Formula & Case & Method & Remark & Result \\
\hline
reaction Ru(C2H5)Cp(CO)2* → Ru(C2H5)Cp(CO)* + CO* on Ru(10-15) precovered with 8.9 NH per nm² & 1.69 nm² surface supercell & harmonic transition-state theory on RPBE//rev-vdW-DF2 & may be too fast, as any rise to the separated fragments isn't counted & log10(reaction probability per collision from the gas) at 300 °C, site blocking by the layer ignored -20.7 \\
Co(CO)$_4$* → Co(CO)$_3$* + CO* step on a mixed Al/Co-terminated CoAl(110) slab carrying 3.3 co-adsorbed C$_2$H$_5$ per nm² & 0.91 nm² surface supercell & harmonic transition-state theory on RPBE//rev-vdW-DF2 & the barrier may be too high, as the path starts above the reactants' lowest state; may be too fast, as any rise to the separated fragments isn't counted & log10(reaction probability per collision from the gas) at 300 °C, site blocking by the layer ignored 0.0 \\
Co(CH$_2$CHCH$_2$)(CO)$_3$* → Co(CH$_2$CHCH$_2$)(CO)$_2$* + CO* step on a mixed Co/Si-terminated CoSi(100) slab carrying 2.6 co-adsorbed CH$_2$CHCH$_2$ per nm² & 1.56 nm² surface supercell & harmonic transition-state theory on rev-vdW-DF2 & this method missed its lab check on clean surfaces' barriers; the barrier may be too high, as the path starts above the reactants' lowest state; any barrier to entering the layer is left out; may be too fast, as any rise to the separated fragments isn't counted & log10(reaction probability per collision from the gas) at 300 °C, site blocking by the layer ignored -1.4 \\
reaction Ir(MeCp)(chd)* → Ir(cyclo[CH2CHCHCHCHCH])(MeCp)* + H* on Ir(211) precovered with 7.7 O per nm² & 1.82 nm² cell, chd: 1,3-cyclohexadiene & harmonic transition-state theory on r²SCAN+rVV10//rev-vdW-DF2 & the same calculation in rev-vdW-DF2 missed its lab check on clean surfaces' barriers; the barrier may be far too high, as the path may not begin at the reactant's lowest pose; may be too fast, as any rise to the separated fragments isn't counted & log10(reaction probability per collision from the gas) at 300 °C, site blocking by the layer ignored 0.0 \\
formation of Mo(CH$_3$NCH$_2$)(N(CH$_3$)$_2$)3* and H* from Mo(N(CH$_3$)$_2$)4* on the (321) surface of Mo with Al preadsorbed at an areal density of 5.4 nm⁻² & 1.67 nm² surface supercell & harmonic transition-state theory on RPBE//rev-vdW-DF2 & may be too fast, as any rise to the separated fragments isn't counted & base-10 logarithm of the reactive sticking coefficient at 300 °C -14.8 \\
the reaction MoOCl4* → MoOCl3* + Cl* on Si-terminated tetragonal MoSi2(112) precovered with 5.6 I per nm² & 1.24 nm² cell & harmonic transition-state theory on rev-vdW-DF2 & this method missed its lab check on clean surfaces' barriers; the surface itself rearranges; the layer rearranges into a higher form than its reference, and a lower one may exist; the search may have missed a lower arrangement of the layer; any barrier to entering the layer is left out; may be too fast, as any rise to the separated fragments isn't counted & log10(reaction probability per collision from the gas) at 300 °C, site blocking by the layer ignored 0.0 \\
the reaction Co(iPr-dad)2* → Co(CH3CH(CH3)NCHCNCH(CH3)CH3)(iPr-dad)* + H* on Si-terminated CoSi2(111) precovered with 4.0 I per nm² & 1.49 nm² cell, iPr-dad: 1,4-diisopropyl-1,4-diazabutadiene & harmonic transition-state theory on RPBE//rev-vdW-DF2 & may be too fast, as any rise to the separated fragments isn't counted & log10(reaction probability per collision from the gas) at 300 °C, site blocking by the layer ignored -29.6 \\
splitting of surface-bound NbCl$_5$ into adsorbed NbCl$_4$ and one chlorine adatom on the silicon-terminated (10$\bar{1}$2) face of NbSi$_2$ precovered with 5.2 iodine atoms per square nanometer & 1.53 nm² surface supercell & harmonic transition-state theory on RPBE//rev-vdW-DF2 & any barrier to entering the layer is left out; only an estimate, as no saddle converged; may be too fast, as any rise to the separated fragments isn't counted & log10(reaction probability per collision from the gas) at 300 °C, site blocking by the layer ignored -10.6 \\